When interstitial O near the interface of amorphous Al2O3 on amorphous In3GaZn2O8 (2.8 Å into the amorphous In3GaZn2O8 from interface 1, bonded to 1 In + 1 O + 1 Zn at charge +2, bonded to 1 Al + 2 In + 1 Zn at charge -2) is calculated with DFT-HSE06 (remark: one site in one model; a metastable level; the glass itself may hold the carrier; its depth differs with its charge; this method missed its lab check; includes rebonding), the vertical level above valence band of amorphous In3GaZn2O8 (charge -1 to -2) is 3.00 eV, the relaxation energy after the vertical transition (charge -1 to -2) is 2.26 eV and the mass-weighted displacement ΔQ between the charge states (-1/-2) is 11.9 amu^½ Å.